| compound | symmetry | system | functional | mean tensile surface stress (τ_11 + τ_22)/2 [N/m] |
|---|---|---|---|---|
| orthorhombic PrNi(010) | Cmcm, #63 | Pr termination above Ni | r²SCAN | 1.4 |